Relaxed structures from a DFT study of Zr on Al's site near the interface of amorphous ZrO2 on amorphous Al2O3

They can include metastable forms and reference structures, such as a clean host or a free molecule. Learned potentials proposed many of the starting structures, and made any amorphous part.

A periodic cell (Al51O158Zr41, charge +1), relaxed in r2SCAN:
250
Lattice="11 0 0 0 11 0 0 0 23.5601" pbc="T T T"
O 0.696 4.512 0.14
Al 3.258 7.136 0.097
Zr 0 6.562 0.152
Zr 4.613 2.247 0.429
Zr 1.101 9.465 0.392
O 9.604 3.088 0.525
O 7.073 7.269 0.483
O 2.304 0.146 0.587
O 3.704 5.407 0.551
Zr 8.129 1.775 0.848
O 10.09 8.289 1.042
Zr 8.028 8.924 1.084
Zr 4.476 9.979 1.064
O 1.655 7.538 1.274
O 4.365 7.768 1.421
O 8.613 10.923 1.414
O 7.418 4.986 1.58
O 0.848 1.939 1.669
O 6.307 9.827 1.783
Zr 5.323 5.777 1.88
O 4.335 1.06 1.995
O 4.99 3.654 1.997
O 10.204 5.863 2.103
Zr 0.004 3.804 2.16
O 0.758 9.79 2.404
O 6.96 1.589 2.599
O 3.325 9.856 2.729
Zr 2.083 0.591 2.774
O 1.614 4.314 3.077
Zr 10.615 8.037 3.053
O 8.492 8.914 3.122
Zr 2.938 7.912 3.251
Zr 8.272 5.314 3.386
O 3.911 6.128 3.366
O 6.627 6.677 3.374
Zr 7.41 10.756 3.509
Zr 5.188 2.362 3.582
O 9.489 3.588 3.566
O 1.208 7.046 3.934
O 3.302 1.586 4.121
O 9.095 0.729 4.17
O 6.935 3.887 4.21
O 9.367 6.924 4.39
O 0.989 0.738 4.479
O 6.021 9.501 4.452
Zr 2.667 4.969 4.62
O 4.407 3.892 4.681
Zr 7.442 7.907 4.867
Zr 8.361 2.482 5.009
O 10.864 8.947 4.965
O 6.508 1.37 5.122
O 3.389 8.338 5.164
Zr 10.406 10.827 5.507
O 8.411 9.703 5.602
O 1.819 3.368 5.654
O 7.497 5.939 5.708
Zr 2.362 1.383 5.988
Zr 5.803 4.721 5.989
Zr 10.905 7.119 6.03
Zr 4.759 9.384 6.138
O 4.169 0.351 6.236
O 1.581 5.883 6.167
O 10.029 1.944 6.285
O 10.165 5.155 6.289
O 4.136 5.871 6.435
O 7.699 3.416 6.707
O 6.505 8.26 6.66
O 1.322 10.825 6.768
O 4.834 3.182 7.157
Zr 0.704 4.086 7.199
Zr 5.751 1.351 7.387
Zr 8.461 5.21 7.525
O 1.069 8.056 7.451
O 9.925 10.429 7.55
O 7.782 0.768 7.647
O 9.341 7.342 7.623
Zr 7.813 9.656 7.556
Zr 2.844 6.858 7.684
O 1.522 2.283 7.914
O 5.817 10.305 7.911
O 6.398 5.221 7.992
O 3.749 8.69 7.974
Zr 9.531 1.596 8.26
O 9.975 3.709 8.419
Zr 0.737 9.859 8.427
O 1.482 5.418 8.548
O 3.918 0.938 8.797
Zr 5.054 4.118 9.019
O 6.136 2.301 9.196
O 4.044 5.98 9.369
O 10.946 0.695 9.54
O 8.634 5.592 9.544
O 8.414 9.275 9.485
Zr 4.287 10.017 9.517
Zr 2.246 1.738 9.763
O 3.158 3.605 9.792
Zr 9.521 7.447 9.811
O 2.171 10.397 9.83
O 0.077 8.701 10.041
O 8.916 2.191 10.154
O 5.822 8.429 10.173
O 2.292 7.385 10.253
Zr 2.07 5.311 10.495
O 0.77 3.677 10.616
Zr 9.629 4.073 10.599
O 5.831 10.878 10.619
O 5.584 3.928 10.994
Zr 4.449 7.197 10.989
Zr 5.716 1.803 11.124
O 10.729 6.066 11.061
Zr 7.277 9.577 11.161
O 3.762 1.512 11.418
O 3.682 9.081 11.439
Zr 10.136 0.864 11.483
O 8.501 7.807 11.547
Zr 1.577 8.97 11.537
O 1.292 1.431 11.734
O 8.109 0.374 11.934
O 6.034 6.25 12.047
O 8.316 4.645 12.146
O 3.254 5.925 12.199
O 10.168 2.753 12.32
Al 0.903 3.138 12.346
Al 6.577 4.363 12.345
O 10.912 10.114 12.289
O 6.64 2.489 12.806
Al 10.927 6.258 12.834
Al 2.777 1.228 12.881
O 1.204 7.485 13.015
O 0.838 4.777 13.134
Zr 7.52 6.977 13.09
O 6.872 9.006 13.128
O 2.099 10.491 13.356
Al 8.027 1.436 13.502
O 2.238 2.858 13.538
O 9.406 6.195 13.799
Al 2.794 6.618 13.796
O 4.241 0.677 13.877
O 9.752 0.755 13.851
Al 0.29 10.691 14.031
O 6.843 4.913 14.079
O 3.53 8.225 14.204
Al 8.633 4.552 14.27
Al 3.515 10.027 14.4
O 8.608 2.826 14.539
O 6.96 0.473 14.598
O 4.459 5.971 14.694
Al 1.553 4.081 14.8
Al 6.853 9.681 14.781
Al 5.441 1.322 14.968
O 0.815 1.208 15.059
Al 10.205 2.124 15.069
O 6.744 7.416 15.093
O 1.999 5.819 15.238
Al 5.549 4.78 15.302
Al 4.872 7.637 15.282
O 10.783 3.908 15.393
O 5.175 9.566 15.435
O 10.812 9.674 15.399
O 5.311 3.028 15.47
O 8.227 9.266 15.82
O 2.951 10.734 15.937
O 8.454 5.252 16.043
Al 2.131 1.311 16.225
O 2.337 3.167 16.166
Al 8.198 7.448 16.232
O 9.658 1.267 16.526
O 9.961 7.152 16.464
Al 9.346 10.477 16.531
Al 10.241 5.238 16.625
Al 0.072 8.508 16.7
O 5.191 0.935 16.773
Al 2.24 6.251 16.985
O 4.336 7.497 16.952
O 5.897 4.911 17.106
Al 4.336 10.341 17.089
Al 5.51 2.619 17.25
O 1.638 7.936 17.328
O 0.715 5.511 17.533
O 7.258 2.86 17.56
Al 7.69 4.657 17.557
O 8.013 0.027 17.822
Al 8.541 1.694 17.785
O 7.35 7.267 17.775
O 10.345 9.747 17.821
O 2.506 1.523 17.926
Al 2.539 3.373 17.952
O 3.205 5.185 18.038
O 9.593 4.366 18.124
Al 5.624 7.777 18.099
O 5.605 9.551 18.181
O 3.042 10.092 18.388
O 4.411 3.164 18.559
Al 4.9 5.045 18.65
Al 2.176 8.673 18.858
Al 7.014 10.234 18.99
O 1.168 3.547 19.12
Al 0.161 5.053 19.225
O 7.632 5.135 19.279
O 9.138 2.084 19.363
O 5.314 6.649 19.395
Al 10.696 10.392 19.438
Al 2.668 0.509 19.464
Al 8.016 6.954 19.518
O 0.85 0.652 19.744
O 9.749 6.857 19.675
Al 8.828 3.861 19.817
O 7.671 8.829 19.786
O 0.707 9.001 19.813
O 1.148 6.257 20.139
O 3.061 7.938 20.165
O 6.689 0.466 20.278
Al 0.981 2.329 20.399
O 5.318 4.46 20.424
O 2.74 2.019 20.46
Al 3.962 3.234 20.592
Al 0.033 7.569 20.591
O 9.433 10.792 20.574
O 10.283 4.253 20.75
Al 8.259 1.308 20.75
O 3.727 10.649 20.773
Al 2.691 6.327 21.017
O 7.84 3.075 21.093
Al 5.685 6.085 21.206
O 7.259 6.925 21.227
O 2.964 4.537 21.347
Al 3.939 8.892 21.41
Al 5.258 0.294 21.458
Al 7.221 8.657 21.49
O 5.054 2.239 21.594
O 5.644 9.371 21.699
Al 6.37 3.455 21.883
O 4.298 6.962 21.957
O 0.419 2.406 22.1
O 0.05 8.081 22.291
Al 9.506 10.626 22.336
O 8.443 1.01 22.503
Al 10.319 3.849 22.568
O 6.315 5.061 22.62
O 8.39 9.294 22.619
O 1.919 6.357 22.653
O 9.375 5.494 22.938
Al 2.456 4.547 23.117
O 3.083 8.929 23.052
O 0.047 10.96 23.072
O 5.077 0.349 23.23
O 2.734 2.772 23.428
Al 1.244 1.525 23.496
O 6.567 2.683 23.521
Al 7.706 5.717 23.51

A periodic cell (Al51O158Zr41, net moment 1 μB), relaxed in r2SCAN:
250
Lattice="11 0 0 0 11 0 0 0 23.5601" pbc="T T T"
O 0.698 4.504 0.106
Zr 0.02 6.564 0.144
Al 3.254 7.137 0.087
Zr 4.618 2.249 0.422
O 6.951 7.229 0.441
Zr 1.105 9.465 0.381
O 9.607 3.08 0.503
O 3.708 5.418 0.545
O 2.316 0.153 0.568
Zr 8.136 1.759 0.826
O 10.143 8.341 0.999
Zr 4.482 9.968 1.045
Zr 8.025 8.773 1.157
O 1.679 7.535 1.261
O 4.355 7.781 1.41
O 7.424 4.998 1.542
O 8.558 10.905 1.45
O 0.846 1.928 1.648
O 6.293 9.781 1.785
Zr 5.355 5.824 1.855
O 4.363 1.076 1.995
O 4.996 3.683 1.97
Zr 0.001 3.795 2.132
O 10.277 5.845 2.091
O 0.79 9.805 2.385
O 6.994 1.67 2.607
O 3.346 9.872 2.725
Zr 2.082 0.586 2.754
O 1.647 4.28 3.027
Zr 10.561 8.033 3.025
Zr 2.917 7.939 3.242
O 8.526 9.029 3.202
Zr 8.343 5.41 3.298
O 3.918 6.177 3.361
O 6.656 6.749 3.352
Zr 7.394 10.797 3.4
O 9.501 3.599 3.542
Zr 5.187 2.423 3.57
O 1.222 7.011 3.946
O 3.323 1.573 4.127
O 6.944 3.971 4.187
O 9.018 0.716 4.282
O 0.967 0.754 4.448
O 9.402 6.96 4.42
O 6.077 9.616 4.516
Zr 2.642 5.002 4.553
O 4.397 3.948 4.663
Zr 7.466 7.961 4.898
O 10.961 8.974 4.942
Zr 8.362 2.547 4.986
O 6.44 1.513 5.165
O 3.422 8.403 5.161
Zr 10.416 10.807 5.518
O 1.798 3.398 5.614
O 7.517 6.022 5.736
O 8.552 9.56 5.735
Zr 2.336 1.422 5.944
Zr 5.847 4.774 5.934
Zr 10.968 7.147 5.993
O 1.627 5.898 6.168
Zr 4.764 9.446 6.161
O 10.089 2.02 6.285
O 10.204 5.19 6.291
O 4.132 0.419 6.376
O 4.192 5.93 6.466
O 7.722 3.482 6.685
O 6.486 8.327 6.692
O 1.321 10.851 6.748
O 4.857 3.26 7.131
Zr 0.732 4.108 7.184
Zr 5.811 1.438 7.33
O 1.109 8.087 7.437
Zr 8.499 5.269 7.526
O 7.83 0.799 7.555
Zr 7.829 9.685 7.601
O 9.966 10.479 7.604
Zr 2.885 6.889 7.667
O 9.39 7.333 7.693
O 1.631 2.314 7.907
O 6.444 5.311 7.965
O 3.77 8.74 7.996
O 5.849 10.394 7.973
Zr 9.572 1.619 8.221
O 10.018 3.739 8.436
Zr 0.794 9.881 8.42
O 1.515 5.445 8.546
Zr 5.093 4.233 8.94
O 4.131 1.082 9.092
O 6.261 2.439 9.101
O 4.071 6.053 9.373
O 0.043 0.768 9.525
O 8.428 9.293 9.527
Zr 4.348 10.05 9.544
O 8.629 5.594 9.572
Zr 2.209 1.784 9.811
O 3.213 3.647 9.765
Zr 9.543 7.449 9.83
O 2.237 10.468 9.785
O 0.104 8.727 10.036
O 8.952 2.164 10.125
O 5.824 8.478 10.2
O 2.294 7.392 10.306
Zr 2.103 5.295 10.479
O 0.833 3.632 10.629
Zr 9.617 4.051 10.589
O 5.82 10.908 10.829
Zr 5.477 1.86 10.876
O 5.59 3.971 10.944
Zr 4.433 7.238 11.018
O 10.733 6.038 11.062
Zr 7.302 9.592 11.212
Zr 10.186 0.844 11.446
O 3.674 9.119 11.447
O 3.614 1.648 11.492
O 8.505 7.808 11.582
Zr 1.578 8.955 11.566
O 1.234 1.396 11.801
O 8.198 0.348 11.938
O 8.261 4.548 12.141
O 6.027 6.274 12.064
O 3.261 5.911 12.199
O 10.151 2.748 12.293
Al 6.512 4.396 12.323
O 10.918 10.082 12.297
Al 0.881 3.133 12.376
O 6.392 2.383 12.84
Al 10.92 6.238 12.834
Al 2.704 1.202 12.943
O 1.193 7.471 13.021
Zr 7.511 6.988 13.123
O 0.823 4.765 13.153
O 6.879 9.012 13.178
O 2.09 10.462 13.406
Al 8.105 1.368 13.457
O 2.192 2.84 13.585
O 4.22 0.672 13.842
O 9.38 6.146 13.77
Al 2.797 6.594 13.805
O 9.793 0.738 13.855
O 6.791 4.851 14.069
Al 0.289 10.658 14.055
Al 8.586 4.511 14.24
O 3.54 8.211 14.184
Al 5.578 1.651 14.31
Al 3.554 10.03 14.438
O 8.593 2.783 14.471
O 6.944 0.518 14.551
O 4.439 5.936 14.681
Al 1.535 4.068 14.831
Al 6.806 9.763 14.804
O 0.81 1.168 15.108
Al 10.201 2.094 15.089
O 6.728 7.333 15.112
O 1.984 5.81 15.241
Al 5.519 4.751 15.329
Al 4.864 7.609 15.28
O 10.774 3.859 15.404
O 10.775 9.633 15.402
O 5.282 2.964 15.475
O 5.167 9.522 15.454
O 8.175 9.269 15.817
O 8.444 5.168 16.018
O 2.994 10.751 15.957
Al 2.153 1.303 16.242
O 2.343 3.163 16.178
Al 8.156 7.464 16.247
O 9.588 1.237 16.512
O 9.909 7.129 16.454
Al 10.212 5.199 16.62
Al 9.318 10.445 16.557
Al 0.042 8.472 16.706
O 4.283 7.42 16.933
Al 2.241 6.243 16.989
O 5.886 4.934 17.093
O 5.24 0.804 17.203
Al 4.34 10.332 17.157
Al 5.484 2.464 17.251
O 1.61 7.917 17.326
O 7.227 2.843 17.544
Al 7.662 4.627 17.546
O 0.692 5.502 17.515
Al 8.474 1.645 17.787
O 7.329 7.234 17.783
O 10.333 9.717 17.827
O 2.454 1.521 17.944
O 8.008 10.962 17.851
Al 2.526 3.362 17.964
O 9.582 4.34 18.123
O 3.178 5.171 18.055
Al 5.577 7.681 18.087
O 5.558 9.421 18.229
O 2.991 10.072 18.394
O 4.389 3.158 18.537
Al 4.883 4.981 18.636
Al 2.146 8.652 18.858
Al 6.949 10.189 18.989
O 1.146 3.539 19.124
Al 0.135 5.043 19.214
O 9.116 2.039 19.348
O 7.622 5.104 19.273
O 5.282 6.58 19.396
Al 10.679 10.369 19.45
Al 2.659 0.493 19.46
Al 8.004 6.933 19.523
O 9.741 6.823 19.654
O 0.834 0.627 19.756
Al 8.813 3.821 19.804
O 7.666 8.803 19.806
O 0.684 8.974 19.812
O 1.138 6.235 20.129
O 3.05 7.919 20.15
O 6.686 0.425 20.29
Al 0.969 2.309 20.39
O 5.329 4.404 20.416
O 2.726 2.002 20.461
Al 3.957 3.205 20.585
Al 0.017 7.54 20.581
O 9.428 10.748 20.604
O 10.257 4.239 20.741
Al 8.26 1.254 20.753
O 3.723 10.632 20.765
Al 2.688 6.311 20.999
O 7.846 3.03 21.092
Al 5.668 6.043 21.193
O 7.246 6.889 21.23
O 2.973 4.527 21.335
Al 3.933 8.873 21.392
Al 5.254 0.27 21.456
Al 7.208 8.626 21.513
O 5.043 2.207 21.588
O 5.632 9.35 21.7
Al 6.365 3.417 21.856
O 4.294 6.944 21.938
O 0.413 2.396 22.089
O 0.041 8.062 22.268
Al 9.481 10.559 22.369
O 8.428 0.958 22.51
Al 10.318 3.848 22.552
O 6.3 5.018 22.597
O 1.921 6.352 22.638
O 8.366 9.23 22.672
O 9.371 5.505 22.937
O 3.08 8.921 23.031
Al 2.466 4.546 23.108
O 0.03 10.949 23.078
O 5.088 0.341 23.228
O 2.737 2.773 23.419
Al 1.246 1.521 23.48
O 6.572 2.661 23.506
Al 7.683 5.71 23.462

A periodic cell (Al51O158Zr41, net moment 1 μB), relaxed in r2SCAN:
250
Lattice="11 0 0 0 11 0 0 0 23.5601" pbc="T T T"
O 0.698 4.507 0.136
Al 3.268 7.13 0.072
Zr 0.009 6.554 0.151
Zr 4.608 2.251 0.42
Zr 1.099 9.459 0.385
O 9.6 3.087 0.52
O 3.709 5.398 0.535
O 7.083 7.249 0.521
O 2.3 0.143 0.578
Zr 8.118 1.782 0.841
O 10.093 8.278 1.046
Zr 4.475 9.976 1.044
Zr 8.035 8.914 1.078
O 1.664 7.531 1.256
O 4.369 7.759 1.402
O 8.603 10.927 1.425
O 7.426 4.959 1.592
O 0.845 1.933 1.665
O 6.306 9.817 1.765
Zr 5.327 5.774 1.871
O 4.33 1.061 1.988
O 4.987 3.654 1.998
O 10.215 5.854 2.103
Zr 0.002 3.799 2.159
O 0.765 9.77 2.402
O 6.95 1.587 2.594
O 3.33 9.852 2.708
Zr 2.081 0.584 2.768
O 1.607 4.294 3.092
Zr 10.619 8.011 3.058
O 8.491 8.905 3.118
Zr 2.934 7.9 3.217
O 3.906 6.114 3.347
Zr 8.262 5.294 3.404
O 6.621 6.656 3.381
Zr 7.407 10.751 3.485
Zr 5.177 2.364 3.579
O 9.487 3.569 3.565
O 1.22 7.017 3.906
O 3.282 1.601 4.106
O 9.081 0.704 4.19
O 6.935 3.874 4.224
O 9.364 6.906 4.391
O 6.033 9.495 4.438
O 0.987 0.715 4.478
Zr 2.662 4.975 4.625
O 4.407 3.893 4.686
Zr 7.443 7.897 4.87
Zr 8.364 2.468 5.022
O 10.877 8.919 4.967
O 6.499 1.368 5.121
O 3.382 8.336 5.121
Zr 10.405 10.797 5.515
O 8.43 9.648 5.62
O 1.834 3.363 5.669
O 7.497 5.923 5.721
Zr 2.355 1.367 5.986
Zr 5.793 4.72 6.008
Zr 10.879 7.102 6.059
Zr 4.749 9.366 6.108
O 4.162 0.334 6.173
O 1.57 5.88 6.174
O 10.037 1.93 6.288
O 10.158 5.117 6.279
O 4.132 5.88 6.423
O 6.488 8.238 6.647
O 7.703 3.392 6.719
O 1.313 10.811 6.768
O 4.828 3.178 7.168
Zr 0.697 4.07 7.204
Zr 5.746 1.333 7.339
Zr 8.465 5.197 7.545
O 1.059 8.045 7.467
O 9.919 10.409 7.549
O 7.781 0.747 7.623
O 9.363 7.284 7.614
Zr 7.795 9.637 7.566
Zr 2.836 6.842 7.698
O 1.499 2.265 7.925
O 3.733 8.682 7.938
O 5.8 10.3 7.857
O 6.398 5.191 8.013
Zr 9.517 1.583 8.259
O 9.963 3.703 8.426
Zr 0.728 9.854 8.439
O 1.481 5.396 8.552
O 3.893 0.917 8.705
Zr 5.071 4.067 9.052
O 6.14 2.234 9.169
O 4.045 5.942 9.362
O 8.399 9.198 9.46
Zr 4.285 10.011 9.476
O 10.885 0.655 9.558
O 8.63 5.587 9.576
Zr 2.301 1.738 9.747
O 3.174 3.599 9.83
O 2.175 10.396 9.822
Zr 9.543 7.437 9.85
O 5.794 8.371 10.046
O 8.879 2.191 10.143
O 0.099 8.7 10.059
O 2.308 7.384 10.232
Zr 2.05 5.311 10.509
O 5.863 10.81 10.527
O 0.768 3.666 10.602
Zr 9.623 4.053 10.614
O 5.688 3.817 10.989
Zr 4.446 7.184 10.966
Zr 5.926 1.695 11.111
O 10.764 6.032 11.052
Zr 7.207 9.396 11.17
O 3.908 1.461 11.364
O 3.707 9.076 11.418
Zr 10.092 0.844 11.488
Zr 1.599 8.982 11.544
O 8.672 7.861 11.62
O 1.372 1.426 11.68
O 7.987 0.537 11.952
O 6.014 6.215 12.018
O 8.281 4.476 12.17
O 3.248 5.924 12.194
O 10.218 2.699 12.305
Al 0.945 3.111 12.324
O 10.94 10.146 12.299
Al 6.517 4.448 12.359
Al 2.851 1.219 12.807
Al 10.921 6.253 12.83
O 6.423 2.443 13.04
O 1.209 7.485 12.995
O 0.843 4.757 13.12
Zr 7.442 7.134 13.099
O 6.913 9.163 13.257
O 2.138 10.51 13.362
O 2.292 2.848 13.506
Al 8.079 1.417 13.566
O 9.383 6.189 13.741
O 4.287 0.689 13.843
Al 2.81 6.64 13.796
O 9.755 0.737 13.872
Al 0.324 10.713 14.047
O 6.783 4.911 14.093
Al 8.574 4.593 14.21
O 3.545 8.258 14.197
Al 3.564 10.075 14.435
Al 5.579 1.676 14.458
O 8.643 2.86 14.501
O 6.969 0.582 14.722
O 4.441 5.986 14.687
Al 1.572 4.093 14.783
Al 6.825 9.812 14.899
O 0.824 1.236 15.06
Al 10.226 2.155 15.084
O 1.992 5.844 15.224
O 6.705 7.407 15.151
Al 4.862 7.657 15.299
O 10.827 3.903 15.414
Al 5.52 4.806 15.35
O 10.823 9.69 15.403
O 5.156 9.573 15.501
O 5.256 3.026 15.553
O 8.215 9.287 15.864
O 2.993 10.806 15.946
O 8.458 5.248 16.025
O 2.37 3.203 16.149
Al 2.161 1.357 16.212
Al 8.178 7.459 16.235
O 9.64 1.29 16.523
O 9.946 7.166 16.451
Al 10.245 5.243 16.605
Al 9.351 10.495 16.552
Al 0.063 8.514 16.697
Al 2.266 6.283 16.975
O 4.274 7.447 16.951
O 5.898 4.993 17.117
Al 4.342 10.37 17.149
O 5.239 0.851 17.221
Al 5.499 2.511 17.302
O 1.623 7.953 17.331
O 0.721 5.536 17.517
O 7.245 2.9 17.554
Al 7.679 4.692 17.552
O 8.027 0.029 17.84
Al 8.506 1.708 17.775
O 7.347 7.253 17.788
O 10.357 9.757 17.826
O 2.459 1.567 17.925
Al 2.525 3.407 17.944
O 3.194 5.198 18.045
O 9.6 4.399 18.126
Al 5.593 7.711 18.083
O 5.567 9.455 18.224
O 2.995 10.107 18.39
O 4.399 3.198 18.582
Al 4.893 5.029 18.65
Al 2.153 8.685 18.864
Al 6.958 10.244 18.957
O 1.16 3.572 19.123
Al 0.151 5.075 19.206
O 7.635 5.147 19.289
Al 2.661 0.534 19.444
O 9.117 2.097 19.351
O 5.285 6.624 19.407
Al 10.691 10.408 19.441
Al 8.018 6.976 19.518
O 0.842 0.669 19.746
O 9.748 6.871 19.683
Al 8.824 3.871 19.813
O 7.688 8.864 19.773
O 0.694 9.016 19.834
O 1.142 6.268 20.134
O 3.052 7.947 20.162
O 6.686 0.461 20.284
Al 0.978 2.345 20.391
O 2.734 2.027 20.463
O 5.345 4.449 20.451
Al 3.97 3.231 20.569
Al 0.031 7.577 20.598
O 9.44 10.816 20.587
Al 8.252 1.31 20.743
O 10.279 4.259 20.75
O 3.725 10.658 20.764
Al 2.693 6.328 20.997
O 7.848 3.08 21.105
Al 5.691 6.09 21.206
O 7.248 6.956 21.218
O 2.972 4.54 21.328
Al 5.252 0.306 21.448
Al 3.935 8.906 21.394
Al 7.222 8.691 21.462
O 5.051 2.238 21.592
O 5.638 9.378 21.708
Al 6.363 3.47 21.868
O 4.297 6.964 21.952
O 0.414 2.407 22.097
O 0.057 8.083 22.302
Al 9.498 10.636 22.34
O 8.423 1.009 22.508
Al 10.314 3.847 22.56
O 6.329 5.075 22.628
O 1.921 6.349 22.639
O 8.39 9.294 22.617
O 9.377 5.496 22.942
O 3.081 8.929 23.042
Al 2.458 4.544 23.097
O 0.036 10.961 23.085
O 5.075 0.357 23.225
O 2.728 2.771 23.42
Al 1.239 1.523 23.49
O 6.559 2.696 23.517
Al 7.716 5.704 23.532
